Calculated properties

Q: What does r²SCAN give for CaTi2O4(110) surface (Cmcm, orthorhombic)?
A: The surface energy is 1.37 J/m².

Q: What does r²SCAN+rVV10 give for ZrV2Se4 (Cm, monoclinic)?
A: The magnetic moment is 0.00 μB per atom.